First-principles data

| Compound | Case | Theory | Remark | Result |
|---|---|---|---|---|
| Si(100)-(2×1), with one H on each dimer atom | reaction SiHCl3 → SiHCl2* + Cl* (opening one of the surface's Si-Si bonds), 1.18 nm² cell | rev-vdW-DF2//r2SCAN+rVV10 | not checked against measurements | ΔE_r for forming the adsorbed products from the non-interacting reactants -0.06 eV |
| gas-phase reaction WCl5 + SiH(NH2)3 → WHCl4 + SiCl(NH2)3 | second reactant: a molecular model of a hydride on nitride; surface modeled: silicon nitride | transition-state theory with Eckart tunneling on ωB97M-V//ωB97X-D3(BJ) | not checked against measurements; another of the model's groups binds in the highest saddle, which may lie too low; overstated, as the saddle lies below the reactants; strong spin-orbit coupling is left out | log10 per-collision reaction probability (HPL, 100 °C) -8.3; log10 per-collision reaction probability (HPL, 200 °C) -8.1; log10 per-collision reaction probability (HPL, 300 °C) -7.9; log10 per-collision reaction probability (HPL, 400 °C) -7.8 |
| Ce-doped polar orthorhombic Hf0.5Zr0.5O2 (Pca2₁) with Ce on 6.25% of cation sites | (001) film at -1% biaxial strain, one quasi-random Hf15Zr15Ce2O64 cell | DFT (PBEsol) | not checked against measurements | mean static dielectric constant at fixed strain 24.6; static dielectric constant normal to the film at fixed strain 26.0; mean high-frequency relative permittivity 5.50; low-frequency dielectric constant along [100], the long axis, at constant strain 21.5; ε_22(0), electronic plus ionic, at fixed strain 26.3; static dielectric constant parallel to the polarization axis c at constant strain 26.0 |
| reaction of H3O⁺(aq) with the SiO2 model cluster Si(OH)3-OSi(OH)3 that hydrolyzes the Si–O bond | 4 further explicit waters, etchant at 1 mol/L, associative path | LC-ωPBE-D3(BJ)/SMD//B3LYP-D4 | this method missed its lab check; in ωB97M-V/SMD it lies below a neighboring minimum, so is no barrier from that side; probably too high, as the hydronium must stay beside the bond | relative Gibbs energy of TS2 (hydrogen transfer, 25 °C, separated reactants as zero) 71.5 kJ mol⁻¹ |
| a-SiO2 terminated by OH at an areal density of 4.1 nm⁻² | band of the bend of OH bonded to Si (mixed with the Si-O stretch of OH bonded to Si; motion of the slab's own bonds; the 2nd highest in wavenumber of 4 such; one mode per cell) at the reacting site before the step O-H* + Hf(NEtMe)4 → O-Hf(NEtMe)3* + HNEtMe, 1.5 nm² cell | r2SCAN+rVV10 | such values missed their lab check in r2SCAN+rVV10; one small patch, and a learned potential made the glass | harmonic frequency 1063 cm-1 |
| hexagonal boron nitride | Ir_{B} center | DD-RSH-CAM | - | closest iridium–nitrogen distance, charge state -1 1.97 Å; Ir dopant offset from the lattice site at q = -1 1.29 Å; closest iridium–nitrogen distance, charge state -2 1.97 Å; Ir dopant offset from the lattice site at q = -2 1.00 Å; closest iridium–nitrogen distance, charge state -3 2.05 Å; Ir dopant offset from the lattice site at q = -3 1.03 Å |
| the aqueous equilibrium [Cu(C3H4N2)(H2O)4]²⁺ + C3H4N2 ⇌ [Cu(C3H4N2)2(H2O)4]²⁺ | ligand, in any protonation state: imidazole | ωB97M-V/C-PCM//B3LYP-D4 with no outer waters | the same calculation in ωB97M-V/SMD missed its lab check | log10 of the stability constant at 25 °C 7.3 |
| diffusive transport of hydrogen along the Σ3[1-10](112) symmetric tilt GB in rhodium (fcc) | - | RPBE | the same calculation in r2SCAN missed its lab check | diffusion barrier of interstitial H along [1-10] 0.06 eV; diffusion barrier of interstitial H along [11-1] 0.57 eV |
| interstitial H at the coincidence interface of B20 CoSi(001) with TiN(001) | one solute atom per 0.77 nm², matched at 4:9 surface cells, rotated by 0°, TiN strained by -2.4% and -2.4% | RPBE | the same calculation in r2SCAN missed its lab check; an idealized interface, with no sites tried inside the TiN; the interface was relaxed in a higher electronic state; the host has moments that may be an artifact | free-surface minus interface segregation energy per solute atom (Rice-Wang, negative = embrittling), with the solute on the TiN fracture surface 0.09 eV |
| Si0.5Ge0.5(100), with OH on each dimer's Si and H on its Ge, on alternate sides of the row | etch step (*Ge)(*GeH)(*Si)Si(OH) + HF(g) + HF(g) → (*GeH)(*Si)SiF(OH) + *GeH + HF(g) (HF breaking the Si-Ge back bond, with a second HF as the proton's relay), at the Si that starts bonded to O at 1.66, Si at 2.36, Ge at 2.39 and Ge at 2.47 Å, whose 2.39 Å bond breaks, 1.22 nm² cell | r2SCAN+rVV10 | one random arrangement of the alloy | length of the newly formed Si–F bond in the product 1.61 Å; length of the newly formed Ge–H bond in the product 1.53 Å |
| reaction HOBr(g) → BrO(g) + H(g) | - | ωB97M-V//ωB97X-D3(BJ) | not checked against measurements | bond cleavage energy at 0 K 4.10 eV |
| C2H2* dissociation to 2 CH* on Ir(111) pre-covered with 15.5 Zn atoms/nm² | 1.03 nm² cell | harmonic transition-state theory on optB88-vdW//rev-vdW-DF2 | the same calculation in rev-vdW-DF2 missed its lab check on clean surfaces' barriers; the saddle has no imaginary mode on a rigid slab | log10(k_f/s⁻¹) at 200 °C -9.8; log10(k_f/s⁻¹) at 300 °C -5.8; log10(k_f/s⁻¹) at 400 °C -3.0; log10 of the site-normalized backward rate constant in s⁻¹ at unit coverages, 300 °C 9.5; log10 of the reaction probability per gas-surface collision at 300 °C -16.6 |
| bare Co(0001) | reaction [C6H5N]H* + Hf(NMe2)4 → [C6H5N]Hf(NMe2)3* + HNMe2 (Hf(NMe2)4 = tetrakis(dimethylamido)hafnium) at a full inhibitor layer of aniline (bound by aniline → C6H6N* + ½ H2; 2.0 per nm²), 1.47 nm² cell | optB88-vdW//r2SCAN+rVV10 | not checked against measurements; an unconfirmed saddle | saddle-point energy relative to the isolated reactants -0.43 eV; E_TS − E_IS, with the adsorbed state as initial state (IS) 0.86 eV |
| freestanding HfO2 membrane with (101) faces and 2 cation layers, derived from the tetragonal P42/nmc polymorph | indexed on a 3.6 × 3.6 × 5.2 Å cell, with 4 H2O taken up on each face per 45 Å² cell | HSE06 on r2SCAN+rVV10 geometries | not checked against measurements; it may have no barrier to the lower form; sensitive to the arrangement of H; only metastable; the k-mesh can miss a band edge | ionisation potential averaged over the two faces 6.66 eV; electron affinity χ (two-surface average) 1.02 eV; calculated E_g (counting any surface states) 5.64 eV |
| gaseous FeCl3⁻ | quintet, anion of: iron trichloride | ωB97X-D3(BJ) | - | zero-point vibrational energy (ZPVE) 0.083 eV |
| (01-12) InF3 | reaction In* + 3 F* + HCOOH(g) → In vacancy + InF2(HCOO)(g) + HF(g) at a top In atom (originally bonded to 6 F), 1.17 nm² cell | r2SCAN+rVV10 | this method missed its lab check on which materials etch | overall reaction energy per atom removed 4.44 eV |